First-principles data

At the r²SCAN level, Ba3ZrSnPbO9 in P3m1 (remark: doubtful: the cell and its end members may not have kept one structure) shows an energy of mixing ΔE_mix (reference states: Ba3Zr2PbO9 and Ba3Sn2PbO9, both in space group P-3m1) of -11.09 meV/atom.